Calculated properties

Sr2Ir4SnSb3 (C222), Ge substituting for Sb (5-fold site), 1 in 9
functional: PBEsol
ΔE_sub: -0.2 eV

TaNbWSi6 (Fmm2)
functional: HSE06
DOS within ~0.4 eV of EF: 0.207 states/eV per atom

SrPd2ZnAl (I-4m2), (100) surface, thickness t = 6.3 Å
functional: rev-vdW-DF2
work function φ: 3.9 eV

Pt4Cu3Sn (I4/mmm)
functional: PBEsol
formation energy per atom: -0.3 eV/atom

Sr3Mg2Zn7 (C2/m), (100) surface, thickness t = 14.0 Å
functional: r²SCAN
average nearest-neighbor distance: 2.839 Å
slab thickness between the outermost nuclei: 12.76 Å
smallest interatomic separation: 2.607 Å

Mg2CdO3 (Cc), (010) surface, thickness t = 5.0 Å
functional: r²SCAN
specific surface energy: 1.3 J/m2

Ti3AuC (Pm-3m), neutral titanium-site vacancy (V_{Ti}), 40-site supercell
functional: r²SCAN
DOS within ~0.4 eV of EF: 0.610 states/eV per atom

Sc3Zn4Si2 (P-62m), (10-10) surface, thickness t = 11.1 Å
functional: r²SCAN
specific surface energy: 1.6 J/m2

Zr2MoGe2 (P4/mbm), Hf substituting for Zr, 1 in 12
functional: r²SCAN+SOC
DOS within ~0.4 eV of EF: 0.341 states/eV per atom

MgScCrS4 (Imma), titanium on the scandium site (Ti_{Sc}), site fraction 1/4
functional: r²SCAN+rVV10
net spin magnetization integrated over the cell: 13 μB
maximum site-projected spin moment: 2.918 μB

Ca3Ir2Ge4 (C2/m), manganese on the iridium site (Mn_{Ir}), site fraction 1/8
functional: HSE06
DOS within ~0.4 eV of EF: 0.337 states/eV per atom
spin polarization near the Fermi level: -2.63 %
net spin magnetization integrated over the cell: 3.603 μB
maximum site-projected spin moment: 3.798 μB

Ba2Pd6AuB (R-3m), neutral Pd-on-Au antisite, 40-atom cell
functional: r²SCAN+rVV10+SOC
DOS within ~0.4 eV of EF: 0.272 states/eV per atom

Sc6C2Bi3 (I4/mmm)
functional: LDA
remark: doubtful: it includes the strain energy of another functional's geometry
formation energy per atom: -0.7 eV/atom

tavorite-type LiNiSO4F, neutral sulfur-site vacancy (V_{S}), relative to the pure elements, supercell of 32 atoms
functional: r²SCAN+rVV10
formation energy E_f: 9.9 eV

BiPO4 (Cmcm), selenium on the oxygen site (Se_{O}) (site 2 of 2), x_Se = 12.5%
functional: HSE06
length of lattice vector a: 6.989 Å
b: 6.702 Å
lattice parameter c: 8.767 Å
average distance from the dopant site to its nearest neighbor: 2.204 Å
ΔV_atom/V_atom: 25.57 %

Ti3HfCN3 (Pm-3m), neutral nitrogen-site vacancy (V_{N}), 32-site supercell
functional: BEEF-vdW
DOS within ~0.4 eV of EF: 0.388 states/eV per atom

CsScS2 (P6_3/mmc), (11-20) surface, thickness t = 3.8 Å
functional: PBEsol
specific surface energy: 0.3 J/m2

ordered AlP0.8Sb0.2 (I-4), (100) surface, thickness t = 13.3 Å
functional: r²SCAN+rVV10
valence band maximum below the vacuum level: 5.1 eV

NbB2 (P-3m1), tungsten on the niobium site (W_{Nb}), site fraction 1/18
functional: LDA
remark: doubtful: it includes the strain energy of another functional's geometry
ΔE_sub: 1.8 eV

ordered Cd0.5Hg0.5S (Pna2_1), (100) surface, thickness t = 14.3 Å
functional: HSE06
conduction band minimum below the vacuum level: 4.6 eV

CrIrCo2 (Cmcm), (001) surface, thickness t = 4.0 Å
functional: HSE03
remark: doubtful
work function φ: 4.7 eV

LaY3Ag2 (P4/mmm)
functional: MACE-MPA-0 (machine-learned potential)
K0: 43 GPa

GdCu, (110) film, about 12 Å thick, with Ag for the outermost Cu
functional: HSE06
total magnetic moment per atom: 3.8 μ_B/atom

Pt2PdAu9 (P4/mmm), copper on the gold site (Cu_{Au}) (site 2 of 4), site fraction 1/18
functional: r²SCAN
ΔE_sub: -0.2 eV

TiNb4Mo5 (P4/mmm), (101) surface, thickness t = 12.5 Å
functional: HSE06
DOS within ~0.2 eV of EF: 0.656 states/eV per atom

InSb-IV (Cmcm)
functional: GAM
DOS within ~0.4 eV of EF: 0.358 states/eV per atom

ZrRuSb (F-43m), (110) surface, 19.9 Å film
functional: r²SCAN+SOC
remark: doubtful: it includes the strain energy of another functional's geometry
specific surface energy: 1.5 J/m2

TaTi2O6 (P4_2/mnm), (001) surface, thickness t = 8.9 Å
functional: r²SCAN
average nearest-neighbor distance: 1.897 Å
slab thickness between the outermost nuclei: 7.463 Å
smallest interatomic separation: 1.874 Å

Be3Se2S (C2/m)
functional: LDA
volume: 17 Å³/atom

Mg2Cd2ZnS5 (Cm), (010) surface, thickness t = 6.0 Å
functional: HSE06
theoretical min. direct gap: 3.455 eV

Sr3CaFe4O12 (P4/mmm), ruthenium on the iron site (Ru_{Fe}), site fraction 1/8
functional: r²SCAN
DOS within ~0.4 eV of EF: 0.156 states/eV per atom
spin polarization near the Fermi level: 9.74 %
maximum site-projected spin moment: 3.630 μB

RuCo4Ni (Amm2), (010) surface, 7.5 Å film
functional: LDA
work function φ: 4.5 eV